First-principles data

Formula  Theory  Remark  Result
tantalum-doped MoS$_{2}$ containing 10 mol% WS$_{2}$, with a dopant concentration of 10^20.7 cm⁻³, after growth in 10^−2 bar of hydrogen at 800 °C and anion share 1 followed by annealing at 500 °C  VASP (PBEsol)  hydrogen from H2 or its compound with the anion, whichever gives it the lower chemical potential  log10 hole carrier concentration (cm-3) 20.70; acceptor ionization energy 0.0992 eV; log₁₀(solubility/cm⁻³) 20.48; thermodynamic supersaturation 0.136 eV
bis(dimethylamino)dimethylsilane at 200 °C  B3LYP-D3(BJ) energies with OrbMol vibrations in transition-state theory  -  common logarithm of the selectivity for the oxide surface 10.3
CaCl2-type PtO$_{2}$(120) slab  r²SCAN  may be polar  surface formation energy 1.81 J m⁻²
Pd deposited on Pd(100) at 450 K at a rate of 0.02 ML/s  PBE hop and exchange barriers with kinetic Monte Carlo  -  share of atoms swapped into the seed layer 0.0 %